First-principles data

Task: estimate the rev-vdW-DF2 result for subsurface interstitial O under the TiN(100) surface (1.4 O atoms/nm², most stable site up to 2.15 Å deep) (remark: a host atom moved far off its site).
Answer: height of O relative to the top atomic plane of the clean surface -0.02 Å, distance from the oxygen atom to its nearest nitrogen neighbor 1.54 Å, distance from the oxygen atom to its nearest titanium neighbor 2.15 Å and Bader effective charge of O -1.02 e

Task: estimate the rev-vdW-DF2 result for the transition state for diffusion of O into the Ir(100) surface (1.7 O atoms/nm², between its most stable site on the surface and that up to 2.15 Å deep) (remark: the real surface reconstructs, unlike this one).
Answer: height of O relative to the top atomic plane of the clean surface -0.08 Å, distance from the oxygen atom to its nearest iridium neighbor 1.99 Å and Bader effective charge of O -0.83 e